{"compound": "Pt4Al3Ga", "space_group": "Im-3m", "method": "rSCAN", "remark": "doubtful: it includes the strain energy of another functional's geometry", "energy of mixing from PtAl and PtGa in the Pm-3m structure [meV/atom]": 7.645}
{"compound": "Ti4ZrC4", "space_group": "I4/m", "method": "GFN1-xTB (tight binding)", "remark": "without LO-TO splitting", "highest zone-center phonon [cm⁻¹]": 575}
{"compound": "Ti2TaC2", "space_group": "C2/c", "method": "HSE06", "computed band gap [eV]": 0.00}
{"compound": "Tl2PBi", "space_group": "I-42d", "method": "PBEsol", "density of states within about 0.4 eV of the Fermi level [states/eV per atom]": 0.194, "highest zone-centre vibration of the computed cell [cm⁻¹]": 266.2}